DFT results

Zn5Ca (Cmcm) by DFT-r2SCAN -> g(EF) 0.35 per eV per atom
SrCaRh (Pmma) by DFT-r2SCAN -> g(EF) 0.49 per eV per atom
Ir2Ca3C (C2/c) by DFT-r2SCAN -> g(EF) 0.53 per eV per atom
Au5Cu3 (Cmmm) by DFT-r2SCAN -> g(EF) 0.28 per eV per atom
KMg4Mn6O15 (Im-3m) by r2SCAN+U -> g(EF) 0.045 per eV per atom
Al2NiY6 (P-62m) by DFT-r2SCAN -> g(EF) 0.72 per eV per atom
AgPt2Y2 (P4/mbm) by DFT-r2SCAN -> g(EF) 0.52 per eV per atom
Pd5PtSn2 (Pbam) by DFT-r2SCAN -> g(EF) 0.20 per eV per atom